{"compound": "Sn2GeSeTe2", "space_group": "P3m1", "system": "(11-20) surface, 6.5 Å film", "method": "DFT-PBEsol", "VBM depth below vacuum [eV]": 4.7}
{"compound": "yttrium indium copper oxide (YIn2Cu3O6)", "space_group": "C2/m", "system": "(010) surface plane, t_film = 15.2 Å", "method": "DFT-PBEsol", "VBM depth below vacuum [eV]": 4.6}
{"compound": "ordered InSe0.75S0.25", "space_group": "Cm", "system": "2D slab, 2-layer", "method": "PBE+D3(BJ)", "remark": "doubtful", "VBM depth below vacuum [eV]": 5.7}
{"compound": "gallium aluminum oxide (GaAlO3)", "space_group": "R3c", "system": "(11-20) surface plane, t_film = 7.3 Å", "method": "PBE+D3(BJ)", "VBM depth below vacuum [eV]": 7.0}
{"compound": "1T-HfS2", "space_group": "P-3m1", "system": "sheet, 1 layer", "method": "HSE06@PBE", "VBM depth below vacuum [eV]": 6.9}
{"compound": "hexagonal GaTe", "system": "2D slab, layer count 1", "method": "PBE+D3(BJ)", "VBM depth below vacuum [eV]": 5.3, "measured": "GaTe (C2/m): ionisation energy = 4.95 eV"}
{"compound": "Mg2ZnO3", "space_group": "Immm", "system": "(010) surface, 6.4 Å film", "method": "PBE0@PBE", "VBM depth below vacuum [eV]": 6.8}
{"compound": "rock-salt PbSe", "space_group": "Fm-3m", "system": "(001) surface, 9.3 Å film", "method": "SCAN", "VBM depth below vacuum [eV]": 4.7}
{"compound": "cadmium mercury zinc sulfide (CdHgZnS3)", "space_group": "P3m1", "system": "(11-20) surface plane, t_film = 4.0 Å", "method": "DFT-PBE", "VBM depth below vacuum [eV]": 5.9}
{"compound": "Cd3Se2Te(110)", "space_group": "Cmc21", "system": "t_film = 4.3 Å", "method": "HSE06@PBE", "VBM depth below vacuum [eV]": 6.3}
{"compound": "GaP", "space_group": "R-3m", "system": "(11-20) surface, 3.9 Å film", "method": "PBE0@PBE", "VBM depth below vacuum [eV]": 5.8, "measured": "GaP (F-43m): ionisation energy = 5.86 eV"}
{"compound": "CdMgSTe", "space_group": "P3m1", "system": "(11-20) surface, 8.6 Å film", "method": "HSE06@PBE", "VBM depth below vacuum [eV]": 6.3}